crystal, space group, case, functional, result
NbPtGe, Pnma, -, TM, density of states within about 0.4 eV of the Fermi energy 0.591 states/eV per atom
Ba2AgAuAs2, P-6m2, -, DFT-PBEsol, K_0 56 GPa
Rb4HfTe4, I-42m, -, PET-MAD-S 1.6 (machine-learned potential), K_0 14 GPa
YbPb3, -, "(111)-oriented film, ~8 Å thick", hybrid DFT (HSE06), work function Φ 3.63 eV